Formula	Space group	System	Method	Computed direct gap Eg,dir [eV]
HgCd2Mg2Te5	Cm	+2% biaxial strain in the (001) plane	HSE	1.620
C6H12S2	P-1	at 0.5 GPa	evGW0@r²SCAN	5.284
PbHg2SeTe2	Cm	-	r²SCANh	1.291
WZnN2	P63/mmc	-	DSH+SOC	2.269